First-principles data

Pd₃S (Cmcm, No. 63), neutral missing S atom
functional: r2SCAN
vacancy-induced change in total magnetic moment: 0.00 μB

La₃NTe (Pnma, No. 62)
functional: r2SCAN+rVV10
mean surface energy of the equilibrium morphology: 0.79 J m⁻²
surface area fraction of the dominant form on the equilibrium crystal shape: 28 %
flatness of the equilibrium crystal shape: 1.09
elongation of the Wulff shape: 1.06
sphericity of the Wulff shape: 0.96
energy of formation of a 5 nm nanocrystal: -1.205 eV/atom

Ir₄B₃H (I4/mcm, No. 140)
functional: PBEsol
heat of formation: 0.1 eV/atom

(101̄7)-oriented Mg₃B₂O₂ surface (R3̄m, No. 166)
functional: r2SCAN
remark: on (10−17), next to Mg
energy barrier for H₂ dissociation from the molecularly adsorbed state (r²SCAN): 0.06 eV
ETS(H₂ dissociation, r²SCAN): -0.19 eV